First-principles data

| compound | symmetry | functional | remark | result |
|---|---|---|---|---|
| Ca2Pd3Sc | P4/mmm, No. 123 | HSE | doubtful: it includes the strain energy of another functional's geometry | formation energy from the elements -0.85 eV atom⁻¹ |
| HfS8TiZr2 | C222, No. 21 | SevenNet-l3i5 (machine-learned potential) | - | V/N 23.6 Å³ per atom |